Calculated properties

Task: estimate the r2SCAN meta-GGA result for MgBeBN (P63/mmc).
Answer: shear modulus G 147 GPa and Young's modulus E 344 GPa

Q: What does r2SCAN meta-GGA give for Hf$_2$Zr$_2$CuHg intermetallic (P4/mmm, no. 123)?
A: The shear modulus G is 49 GPa and the Young's modulus E is 128 GPa.

Q: What does r2SCAN meta-GGA give for CsLiCu2Se3 (P42/mmc)?
A: The shear modulus G is 13 GPa and the Young's modulus E is 36 GPa.

Q: What does r2SCAN meta-GGA give for AsCl$_2$GaHg (Fddd, no. 70)?
A: The shear modulus G is 9 GPa and the Young's modulus E is 25 GPa.

Q: What does r2SCAN meta-GGA give for B$_3$Ca$_5$FO$_9$ (Cm, no. 8)?
A: The shear modulus G is 37 GPa and the Young's modulus E is 97 GPa.

Q: What does r2SCAN meta-GGA give for the calcium bismuth fluoride CaBiF$_6$ (R-3, no. 148)?
A: The shear modulus G is 10 GPa and the Young's modulus E is 20 GPa.

Q: What does r2SCAN meta-GGA give for La2Th3Sn3B (P63/mcm)?
A: The shear modulus G is 35 GPa and the Young's modulus E is 89 GPa.

Task: estimate the r2SCAN+U result for BaCuFeO$_5$Pr (P4mm, no. 99).
Answer: shear modulus G 65 GPa and Young's modulus E 168 GPa

Task: estimate the r2SCAN meta-GGA result for the lithium magnesium titanium oxide Li$_2$MgTiO$_4$ (Pc, no. 7).
Answer: shear modulus G 37 GPa and Young's modulus E 97 GPa

Q: What does r2SCAN meta-GGA give for the hafnium tantalum iron antimonide HfTa$_2$Fe$_3$Sb$_3$ (Imm2, no. 44)?
A: The shear modulus G is 89 GPa and the Young's modulus E is 226 GPa.

Q: What does r2SCAN meta-GGA give for IrAl$_4$ intermetallic (C2/m, no. 12)?
A: The shear modulus G is 59 GPa and the Young's modulus E is 153 GPa.

Q: What does r2SCAN+U give for Ba$_3$HgMn$_2$O$_9$Sr (P321, no. 150)?
A: The shear modulus G is 50.3 GPa and the Young's modulus E is 130 GPa.

Q: What does r2SCAN+U give for the holmium chromium oxide HoCrO$_3$ (Pnma, no. 62)?
A: The shear modulus G is 108 GPa and the Young's modulus E is 277 GPa.

Q: What does r2SCAN+U give for the beryllium chromium oxide Be$_{11}$CrO$_{12}$ (P4$_2$/mmc, no. 131)?
A: The shear modulus G is 143 GPa and the Young's modulus E is 351 GPa.

Q: What does DFT (PBEsol) give for Ba$_4$CdO$_{12}$Sb$_3$ (Im-3m, no. 229)?
A: The shear modulus G is 73 GPa and the Young's modulus E is 186 GPa.

Task: estimate the r2SCAN meta-GGA result for Lu$_3$HfCu$_4$Sn$_4$ intermetallic (P-43m, no. 215).
Answer: shear modulus G 62 GPa and Young's modulus E 152 GPa

Task: estimate the r2SCAN meta-GGA result for the strontium technetium oxide SrTcO$_3$ (P6$_3$/mmc, no. 194).
Answer: shear modulus G 54 GPa and Young's modulus E 142 GPa

Q: What does r2SCAN meta-GGA give for BLuN$_2$ (P2$_1$, no. 4)?
A: The shear modulus G is 68 GPa and the Young's modulus E is 179 GPa.

Q: What does r2SCAN meta-GGA give for BrCs$_2$RbS$_4$SiSr (P2$_1$/c, no. 14)?
A: The shear modulus G is 9 GPa and the Young's modulus E is 23 GPa.

Task: estimate the DFT (PBEsol) result for Sc3SiO (Pm-3m).
Answer: shear modulus G 49 GPa and Young's modulus E 130 GPa

Task: estimate the r2SCAN meta-GGA result for ScB12 (Fm-3m).
Answer: shear modulus G 203 GPa and Young's modulus E 467 GPa

Q: What does r2SCAN+rVV10 give for BO$_6$SbTe (P2$_1$, no. 4)?
A: The shear modulus G is 29 GPa and the Young's modulus E is 73 GPa.

Q: What does r2SCAN meta-GGA give for AgAlSi2As4 (I-42m)?
A: The shear modulus G is 39 GPa and the Young's modulus E is 99 GPa.

Task: estimate the r2SCAN meta-GGA result for SSc$_2$Si (Cmcm, no. 63).
Answer: shear modulus G 71 GPa and Young's modulus E 173 GPa

Q: What does r2SCAN+rVV10 give for CuFPSr (P4/mmm, no. 123)?
A: The shear modulus G is 44 GPa and the Young's modulus E is 111 GPa.

Q: What does r2SCAN+rVV10 give for the vanadium sulfide VS (Cmcm, no. 63)?
A: The shear modulus G is 66 GPa and the Young's modulus E is 163 GPa.

Q: What does r2SCAN meta-GGA give for the iridium platinum beryllium silicide Ir$_2$Pt$_6$BeSi$_3$ (Cmmm, no. 65)?
A: The shear modulus G is 83 GPa and the Young's modulus E is 224 GPa.

Q: What does r2SCAN meta-GGA give for the rubidium copper niobium telluride Rb$_2$CuNbTe$_4$ (Pca2$_1$, no. 29)?
A: The shear modulus G is 7 GPa and the Young's modulus E is 17 GPa.

Q: What does r2SCAN+U give for the chromium oxide CrO$_2$ (Pbca, no. 61)?
A: The shear modulus G is 107 GPa and the Young's modulus E is 275 GPa.

Q: What does r2SCAN meta-GGA give for the hafnium titanium tin oxide HfTiSn$_2$O$_6$ (R3, no. 146)?
A: The shear modulus G is 22 GPa and the Young's modulus E is 54 GPa.

Task: estimate the r2SCAN meta-GGA result for Pd5Cu2In2 (Cmcm).
Answer: shear modulus G 51 GPa and Young's modulus E 138 GPa

Q: What does r2SCAN+rVV10 give for PbSe4 (P1)?
A: The shear modulus G is 10 GPa and the Young's modulus E is 26 GPa.